orthorhombic antipolar Hf0.5Zr0.5O2 (space group No. 61, Pbca) containing cerium on 6.25% of its cation sites (no applied stress, one SQS realization with cell contents Hf15Zr15Ce2O64) was studied in HSE06 on r2SCAN+rVV10 geometries (remark: not checked against measurements), where its calculated band gap (counting any defect levels) equals 4.1 eV.
Within HSE06 on r2SCAN+rVV10 geometries, tin-doped tetragonal-phase HfO2 (P42/nmc), doping level 3.12% of cation sites (no applied stress, one SQS realization with cell contents Hf31SnO64) (remark: not checked against measurements) is found to have a calculated band gap (counting any defect levels) of 6.0 eV.
Within HSE06 on r2SCAN+rVV10 geometries, GaN with 37.5% cation-site Sc doping in the layered-hexagonal (h-BN-type) phase, layers held planar (no applied stress, one SQS realization with cell contents Ga30Sc18N48) (remark: this method missed its lab check) is found to have a calculated band gap (counting any defect levels) of 2.8 eV.
Within DFT-r2SCAN, monoclinic (P21/c) ZrO2 with Ba on 6.25% of the cation sites and compensating vacancies on 3.12% of the O sites (clamped to the polar phase's (111) plane at +2% biaxial strain, in its own lowest orientation, one quasi-random Zr30Ba2O62 cell) (remark: not checked against measurements) is found to have a calculated band gap (counting any defect levels) of 4.3 eV.
Zr-substituted anatase TiO2 (1 Zr on Ti sites per 16 formula units) (P-4m2, stress-free) was studied in HSE06 on r2SCAN+rVV10 geometries (remark: not checked against measurements), where its calculated band gap equals 3.7 eV.
antipolar o-ZrO2 (Pbca) with 3.12% Ba cation substitution compensated by 1.56% vacancies on the O sublattice (εxx = εyy = +1% referred to the polar phase's (001) plane, this phase's own lowest-energy orientation, one SQS realization, Zr31BaO63) was studied in r2SCAN+rVV10 (remark: not checked against measurements), where its calculated band gap (counting any defect levels) equals 4.2 eV.
Within DFT-r2SCAN, tetragonal (P42/nmc) Hf0.5Zr0.5O2 doped with Ca on 3.12% of the cation sites, with compensating vacancies on 1.56% and uncompensated vacancies on 3.12% of the O sites (no applied stress, one SQS realization with cell contents Zr16Hf15CaO61) (remark: not checked against measurements; the tetragonal cell is distorted, and is tetragonal only on average; the atoms moved further after the cell was relaxed, which leaves some stress) is found to have a calculated band gap (counting any defect levels) of 1.5 eV.
Sn-substituted perovskite BaTiO3 (4 Sn on Ti sites per 8 formula units) (one quasi-random cell, stress-free, space group Cc) was studied in DD-PBE0 on r2SCAN+rVV10 geometries (remark: not checked against measurements), where its calculated band gap equals 4.5 eV.
Within DFT-r2SCAN, tetragonal (P42/nmc) ZrO2 doped with Ge on 6.25% of the cation sites, plus uncompensated vacancies on 3.12% of the O sites (no applied stress, one SQS realization with cell contents Zr30Ge2O62) (remark: not checked against measurements) is found to have a calculated band gap (counting any defect levels) of 3.0 eV.
Within HSE06 on r2SCAN+rVV10 geometries, the 4H polytype of CdZrO3 (P1, zero stress) (remark: not checked against measurements; the 4H hexagonal cell's phonons weren't tested) is found to have a calculated band gap of 3.9 eV.
Within DFT (LDA), a 4-layer stack of H-MoTe2 in AbA CaC AbA BcB stacking (stacking order: bottom → top, anions: uppercase) (remark: not checked against measurements) is found to have a calculated band gap of 0.8 eV.
Within HSE06 on r2SCAN+rVV10 geometries, antipolar orthorhombic (Pbca) ZrO2 with Mg on 3.12% of the cation sites and compensating vacancies on 1.56% of the O sites (clamped to the polar phase's (001) plane at -3% biaxial strain, in its own lowest orientation, one quasi-random Zr31MgO63 cell) (remark: not checked against measurements) is found to have a calculated band gap (counting any defect levels) of 5.3 eV.